First-principles data

gamma-CuTi (+2.4% (100) biaxial strain) was studied in LDA (remark: without LO-TO splitting), where its ω_max(Γ) equals 309 cm⁻¹.
Within r²SCAN, InKSe in No. 63 (remark: without LO-TO splitting) is found to have an ω_max(Γ) of 163 cm⁻¹.